DFT results

reaction (CH3)2NNH2* → N(CH3)2* + NH2* on Mo(110) precovered with 4.5 N(CH3)2 per nm², simulation cell of 1.12 nm² in the surface plane by harmonic transition-state theory on rev-vdW-DF2 (remark: this method missed its lab check on clean surfaces' barriers; the layer rearranges into a higher form than its reference, and a lower one may exist; any barrier to entering the layer is left out; only an estimate, as no saddle converged; may be too fast, as any rise to the separated fragments isn't counted) -> log10(sr) at 300 °C, with sr the reactive sticking coefficient without blocking by the layer -4.6
silicon, Al–O complex (Al_Si–O_i), N↑ − N↓ equivalent to 1 μB at q = 0 and 0 μB at q = -1 by DD-r²SCAN (remark: one charge is never the lowest (negative U); from an extrapolated curve; such barriers missed their lab check, and real ones can be far lower) -> height of the crossing point above the initial-state minimum in the configuration coordinate diagram, electron capture at q = 0 0.42 eV, Marcus electron-capture barrier, q = 0 0.75 eV, classical barrier to hole trapping by the defect in charge state -1, from configuration-coordinate curves 0.00 eV, nonradiative hole capture barrier in the Marcus approximation, charge state -1 before capture 0.00 eV
amorphous InGaO_x (In/Ga = 1/2), O atom (neighbours Ga at 1.82 Å (which has 4 O), Ga at 1.83 Å (4 O), In at 2.32 Å (5 O); 3.37 Å from the defect) at an O vacancy holding one H (charge +1; as H on metal; the missing O was bonded to 1 In and 2 Ga; nearest metals Ga at 1.9 Å, In at 2.2 Å, Ga at 2.3 Å, Ga at 3.1 Å and Ga at 3.7 Å) by LAK on r²SCAN geometries (remark: such values missed their lab check; a learned potential made the glass) -> C_Q (e²qQ/h) of ¹⁷O 4.50 MHz, η (EFG) 0.42
amorphous In-Ga-Zn oxide (In:Ga:Zn = 2:1:1), O atom (bonded to 2 In and 1 Ga; 3.74 Å from the defect) at an O vacancy with one H 2.3 Å away (charge -1; as H on metal; the missing O was bonded to 1 In and 2 Ga; the metals nearest to the vacant site are Ga at 1.7 Å, In at 1.7 Å, Ga at 2.2 Å, Zn at 3.2 Å and In at 3.2 Å) by r²SCAN (remark: such values missed their lab check; a learned potential made the glass; it may ionize in a larger cell; metals trap two of the electrons, and in HSE06 such forms are almost never as stable as charge +1) -> C_Q (e²qQ/h) of ¹⁷O 5.16 MHz, η (EFG) 0.68